First-principles data

PBEsol gives Ir_6 cluster on the clean AlN(10-10) surface (unreacted with the surface) (remark: the same calculation in r2SCAN+rVV10 missed its lab check; a larger cell may hold a lower, longer shape; the flat form isn't level) an energy of the heaped or upright form less the flat-lying form of 0.78 eV.